Si migration along the O-Si⁴⁺-O path at the Si(001)/SiO$_{2}$ interface under -0.1% strain (model B, around site 1, Si-O-Si angles 123° and 150°) | hybrid DFT (HSE06) | formation energy referenced to the atom in crystalline Si 4.01 eV | net energy change on hopping -1.20 eV | migration barrier E$_{m}$ 0.116 eV